Within B3LYP-D4/C-PCM with no outer waters, [Ni(NH₃)₃(H₂O)₃]²⁺(aq) (octahedral, triplet) is found to have a bond length from Ni to ammonia of 2.091 Å and a bond length from Ni to water of 2.163 Å.

Within B3LYP-D4/C-PCM with no outer waters, [Ni(NH₃)₆]²⁺(aq) (octahedral, triplet) is found to have a bond length from Ni to ammonia of 2.158 Å.